crystal & system & functional & result \\
\hline
reactant complex of the gas-phase ligand exchange WOCl4 + SiH3N(CH3)2 → WO(N(CH3)2)Cl3 + SiH3Cl & multiplicity: singlet & ωB97X-D3(BJ) & entropy at 298 K and 1 bar relative to the separated reactants -196.3 J/(mol K); total Hirshfeld charge on the first reactant's atoms -0.06 e \\
the reactant complex of the gas-phase protolysis Nb(CH3)3Cl2 + HCl → Nb(CH3)2Cl3 + CH4 & singlet & ωB97X-D3(BJ) & entropy at 298 K and 1 bar relative to the separated reactants -109.7 J/(mol K); total Hirshfeld charge on the first reactant's atoms 0.01 e \\
product complex of the gas-phase protolysis MoF6 + (CH3)2NNH2 → Mo(CH3N(CH3)NH)F5 + HF & multiplicity: singlet & ωB97X-D3(BJ) & entropy at 298 K and 1 bar relative to the separated reactants -155.6 J/(mol K); total Hirshfeld charge on the first reactant's atoms -0.41 e \\
reactant complex of the gas-phase abstraction Cu(acac)2 + OH → Cu(CH3C(O)CHC(CH2)O)(acac) + H2O & triplet; acac: acetylacetonate & ωB97X-D3(BJ) & entropy at 298 K and 1 bar relative to the separated reactants -127.9 J/(mol K); Cu-O distance (additional bond between the two reactants) 1.93 Å; Cu-O Mayer bond order (additional bond between the two reactants) 0.62; C-O distance (additional bond between the two reactants) 2.23 Å; C-O Mayer bond order (additional bond between the two reactants) 0.32; total Hirshfeld charge on the first reactant's atoms 0.25 e \\